DFT results

PBEsol gives cubic thallium(I) hexafluorosilicate in Fm$\bar{3}$m, No. 225 a calculated bandgap energy of 4.8 eV.
GFN1-xTB (tight binding) predicts that WNb3S7Se in P3m1 (-0.5% biaxial strain in the (0001) plane) has a calculated bandgap energy of 0.0 eV.